Calculated properties

formula, space group, system, functional, remark, result
monoclinic hafnium(IV) oxide, -, "Tc replacing Hf, charge -1, spin 1, about C1 symmetry, nucleus: Tc with 6 O at 2.00 to 2.23 Å, part of the defect and with the most spin", r2SCAN on HSE06 geometries, -, net spin on the atom (in its Voronoi cell) 1.672 electrons
Si, -, "Mn_i–Ga_Si center, charge 0, spin 2, about Cs symmetry, nucleus: Si with 4 Si at 2.33 to 2.42 Å and 1 Mn at 2.49 Å, 2.49 Å from the atom with the most spin, mean of 2 alike", DD-PBE0 on HSE06 geometries, -, net spin on the atom (in its Voronoi cell) 0.052 electrons
monoclinic ZrO2, P21/c, "Os on Zr's site, charge -3, spin 1/2, about C1 symmetry, nucleus: Os with 4 O at 1.97 to 2.09 Å and 1 Zr at 2.64 Å, part of the defect and with the most spin", DFT-HSE06, this charge is never the stable one, net spin on the atom (in its Voronoi cell) 0.910 electrons; net s spin on the atom (in its PAW sphere) 0.057 electrons; net p spin on the atom (in its PAW sphere) 0.005 electrons; net d spin on the atom (in its PAW sphere) 0.875 electrons; net f spin on the atom (in its PAW sphere) -0.004 electrons
beta-Ga2O3, #12, "Si_Ga–Li_Ga center, charge 0, spin 1/2, on the Ga site with 4 O at a mean 1.84 Å and the Ga site with 4 O at a mean 1.84 Å, about C1 symmetry, nucleus: Si with 4 O at 1.60 to 1.67 Å, part of the defect, 4.64 Å from the atom with the most spin", PBEsol on HSE06 geometries, -, net spin on the atom (in its Voronoi cell) 0.000 electrons
rutile SnO2, -, "Tc_Sn, charge 0, spin 3/2, about D2h symmetry, nucleus: Sn with 6 O at 2.06 to 2.07 Å, 3.71 Å from the atom with the most spin, mean of 4 alike, the higher in isotropic coupling's size of 2 such", PBEsol on HSE06 geometries, -, net spin on the atom (in its Voronoi cell) 0.004 electrons
HfZrO4, Pc, "Mg on Hf's site next to Ti on Hf's site, polar orthorhombic phase, Hf and Zr in alternate (001) planes, charge -1, spin 1/2, about C1 symmetry, nucleus: Ti with 7 O at 1.78 to 2.57 Å, part of the defect, 3.8 Å from the atom with the most spin", PBEsol on HSE06 geometries, this charge is never the stable one, net spin on the atom (in its Voronoi cell) -0.001 electrons
4H-SiC, #186, "Cl_C–Al_Si center, 4H polytype, charge -1, spin 1/2, on the hexagonal site of C and the quasi-cubic site of Si, about C1 symmetry, nucleus: Si with 4 C at 1.88 to 1.90 Å, 2.65 Å from the atom with the most spin", DD-PBE0 on HSE06 geometries, -, net spin on the atom (in its Voronoi cell) 0.056 electrons
aluminum nitride AlN, -, "Ti_Al–C_N center, charge -1, spin 1/2, about Cs symmetry, nucleus: Ti with 1 C at 1.93 Å and 3 N at 2.02 to 2.10 Å, part of the defect and with the most spin", DFT-HSE06, -, net spin on the atom (in its Voronoi cell) 0.856 electrons; net s spin on the atom (in its PAW sphere) 0.006 electrons; net p spin on the atom (in its PAW sphere) 0.008 electrons; net d spin on the atom (in its PAW sphere) 0.798 electrons
gallium phosphide GaP, -, "Ge_P, charge 0, spin 1/2, about C1 symmetry, nucleus: P with 4 Ga at 2.35 to 2.37 Å, 3.91 Å from the atom with the most spin", r2SCAN on HSE06 geometries, sensitive to the k-mesh, net spin on the atom (in its Voronoi cell) 0.045 electrons